HfO2 (P42/nmc) was studied in PW91, where its energy relative to the P21/c structure equals 53.89 meV/atom. anatase TiO2 (I41/amd) was studied in MACE-MPA-0 (machine-learned potential), where its energy relative to the P21/c structure equals -83.37 meV/atom. Within rigid-ion Morse (force field), bridgmanite (MgSiO3) (Pnma) is found to have an energy relative to the P21/c structure of 169.2 meV/atom. Within r²SCAN+rVV10, ZrSe2 (Pca21) (remark: doubtful: it includes the strain energy of another functional's geometry) is found to have an energy relative to the P21/c structure of 37.42 meV/atom. FeTaO4 (Cmmm) was studied in LDA (remark: not the ground state; doubtful: it includes the strain energy of another functional's geometry), where its energy relative to the P21/c structure equals -8.11 meV/atom.